Simulation summary

## Na2Li2CaBi2 (11-20) surface in R-3m, 12.3 Å slab
PET-OMat-S (machine-learned potential) results
surface energy σ: 0.4 J/m²

## cubic Hf3N4 in I-43d, Cr substituting for Hf, 1 in 12
DFT (PBEsol) results
substitution energy E_sub: 4.5 eV

## Ni2AuIn in P6mm, (10-10) surface, 5.8 Å film
PET-OMat-S (machine-learned potential) results
surface energy σ: 1.1 J/m²

## ordered Sc0.875In0.125N in Pmmm
RS-DDH results
theoretical widest band gap in the vicinity of the Fermi level: 1.079 eV
theoretical HOMO-LUMO gap: 1.079 eV

## CsAlH2 (100) surface in Cmcm, 14.8 Å slab
DFT (r2SCAN) results
electron affinity χ: 1.8 eV

## Rb4Fe2S5 in P-1, neutral Fe monovacancy (site 2 of 2), 44-site supercell, all Δμ = 0 relative to the elemental phases
WC results
remark: not the ground state; doubtful: it includes the strain energy of another functional's geometry
defect formation enthalpy ΔH_f: 1.7 eV

## BaAg2SiSe4 in I-42m
DFT (r2SCAN) results
unit-cell edge length a: 7.094 Å
cell length c: 8.358 Å
measured: a = 7.066, c = 8.233 Å (tetragonal)

## Cs4IrRhBr10 in I4/mmm
PET-OMat-S (machine-learned potential) results
V/N: 40 Å³ per atom

## Ba3Ti3PO8 in Cm, small pair separation
hybrid DFT (HSE06) results
theoretical widest band gap in the vicinity of the Fermi level: 0.980 eV
theoretical HOMO-LUMO gap: 0.980 eV

## CdSn8 in I4/mmm
DFT (PBEsol) results
V/N: 26 Å³ per atom

## MgMnPd6 in I4mm, (100) surface, 7.8 Å film
hybrid DFT (HSE06) results
average DOS within approximately ±0.2 eV of the Fermi level: 0.392 states/eV per atom
spin polarisation in the vicinity of the Fermi level: -29.34 %
largest local magnetic moment (spin contribution): 4.505 Bohr magnetons

## LaScPd6 in P4/mmm, neutral Sc monovacancy, 32-site supercell, all Δμ = 0 relative to the elemental phases
PET-OMAD-S (machine-learned potential) results
defect formation enthalpy ΔH_f: 5.1 eV

## ScAu8Ga2 (001) surface in C2/m, 19.4 Å slab
DFT (PBEsol) results
surface energy σ: 0.9 J/m²

## CrSeBr in P3m1, 2D form, 2 monolayers
r2SCAN+rVV10 results
remark: doubtful
electron affinity χ: 4.0 eV

## Ti4Fe2As3, film, in (010) orientation,, t_film ≈ 11 Å, surface ∥ parent {10-10}_hex
DFT (PBEsol) results
electron work function: 4.0 eV

## BaTiBi3 in P6_3/mmc, Sr-on-Ba substitution, 1 out of 6
DFT (PBEsol) results
average DOS within approximately ±0.4 eV of the Fermi level: 0.652 states/eV per atom

## SnGe5Si2 in I-4
DFT (PBEsol) results
elastic stiffness c44: 58.29 GPa
isotropic Poisson ratio (VRH): 0.225
empirical Vickers hardness estimate: 7.154 GPa
polycrystalline longitudinal sound velocity: 5.288 km s⁻¹
shear sound speed (polycrystalline): 3.149 km s⁻¹
θ_D from the mean sound velocity: 363.0 K

## MnGa5 in I4/mcm, Ge-on-Ga substitution (9-fold site), 1 out of 20
DFT (r2SCAN) results
unit-cell edge length a: 6.417 Å
cell length c: 9.718 Å
average nearest-neighbor distance at the 9-coordinate dopant site: 2.764 Å
relative change in volume per atom: -0.394 %

## Ti3InO in Cmcm, neutral In monovacancy, supercell of 30 atoms
DFT (r2SCAN) results
average DOS within approximately ±0.4 eV of the Fermi level: 0.669 states/eV per atom

## ScRuCoP2 (100) surface in I-4m2, 5.7 Å slab
MS0 results
average DOS within approximately ±0.2 eV of the Fermi level: 0.653 states/eV per atom

## ordered Ta0.875Nb0.125C in P2/m
HSE12s results
average DOS within approximately ±0.4 eV of the Fermi level: 0.265 states/eV per atom

## Na2SrSnI6 in R3, Hg-on-Na substitution (site 2 of 2), 1 out of 6
DFT (r2SCAN) results
unit-cell edge length a: 8.082 Å
cell length c: 22.16 Å
average nearest-neighbor distance at the 6-coordinate dopant site: 3.318 Å
relative change in volume per atom: 0.611 %

## MgCu2 in P6_3/mmc
r2SCAN+D3(BJ)-ATM results
formation energy: -0.1 eV atom⁻¹
measured: MgCu2 (MgCu2 type (C15), Fd-3m): formation enthalpy -33.9 kJ/mol (298 K)

## PdTe in R-3m, neutral Te vacancy, 28-atom cell
r2SCAN+rVV10 results
average outward displacement of the defect's nearest neighbors: -0.192 Å
maximum host-atom displacement: 0.760 Å